Calculated properties

We ran PBE on Al3P2As [Pmm2] (+1.2% shear deformation between [001] and [100]) and found that its average electron effective mass is 0.31 mₑ.
When CdSn3O4 [P4mm] is calculated with LDA, the average electron effective mass is 0.93 mₑ.
We ran r2SCAN on Sn2SiGeO8 [Pmmm] (uniaxial strain ∥ [100]: +1%, transverse dimensions constant) and found that its average electron effective mass is 0.25 mₑ.
When ZrSnSr2O6 [Amm2] (4 GPa) is calculated with vdW-DF-C09, the average electron effective mass is 0.31 mₑ.
We ran BLYP on TiMg2GeO6 [R3] (under biaxial strain of +1% in the (0001) plane) and found that its average electron effective mass is 1.26 mₑ.
When ZnMgTl2H6 [Fm-3m] (under biaxial strain of +0.8% in the (110) plane) is calculated with PBEsol, the average electron effective mass is 0.25 mₑ.
When YLa3O4Cl4 [I4mm] is calculated with PBE, the average electron effective mass is 0.93 mₑ.
We ran PBEsol on Ga2AlP3 [I-4m2] (remark: doubtful) and found that its average electron effective mass is 0.36 mₑ.
We ran PBEsol on orthorhombic perovskite HfSrO3 [Pnma] and found that its average electron effective mass is 0.59 mₑ.
As measured, SiO2 (amorphous) has an electron mass of 0.5 m_e (film, tunnelling effective mass, thermally grown thin oxide, Fowler-Nordheim tunnelling). When β-tridymite SiO2 [P63/mmc] (under biaxial strain of -1.2% in the (0001) plane) is calculated with PBEsol, the average electron effective mass is 0.60 mₑ.
We ran PBE on Al5P3As2 [Imm2] (remark: doubtful) and found that its average electron effective mass is 0.32 mₑ.
We ran PBE on SrCsBr3 [Pnma] (under biaxial strain of +2% in the (001) plane) and found that its average electron effective mass is 0.36 mₑ.
When NaSbTe2 [R-3m] (uniaxial strain ∥ [0001]: +3.6%, transverse dimensions constant) is calculated with GLLB-SC, the average electron effective mass is 0.17 mₑ.
We ran r2SCAN on tetragonal K2SnCl6 [P4/mnc] (+3% uniaxial strain along [001]) and found that its average electron effective mass is 0.68 mₑ.
When GaInN2 [P-4m2] (under uniaxial strain of +1.5% in the [001] direction) is calculated with PBEsol (remark: doubtful: the gap is so narrow that the bands may be inverted), the average electron effective mass is 0.04 mₑ.
When dolomite-type MgB2SnO6 is calculated with LDA, the average electron effective mass is 0.69 mₑ.
We ran PBE on Al3In4P3As4 [R3m] (under biaxial strain of +1% in the (0001) plane) (remark: doubtful: the gap is so narrow that the bands may be inverted) and found that its average electron effective mass is 0.04 mₑ.
When HgCdMg3SSe4 [Pm] (under biaxial strain of +2.4% in the (001) plane) is calculated with PBE, the average electron effective mass is 0.10 mₑ.
When TiHfPb2O6 [Pmm2] is calculated with PBEsol (remark: doubtful), the average electron effective mass is 1.04 mₑ.
When InLiTe2 [P3m1] is calculated with LAK, the average electron effective mass is 0.12 mₑ.
We ran PBE on KCu2NbSe4 [Ama2] (-0.8% biaxial strain in the (001) plane) (remark: doubtful) and found that its average electron effective mass is 1.43 mₑ.
We ran PBE on AlYN2 [R3m] and found that its average electron effective mass is 0.25 mₑ.
We ran PBEsol on MoW3O12 [I4mm] (uniaxial strain ∥ [110]: -2.4%, transverse dimensions constant) (remark: doubtful) and found that its average electron effective mass is 0.23 mₑ.
When Zn4GeSi3N8 [P-4] is calculated with mBJ, the average electron effective mass is 0.33 mₑ.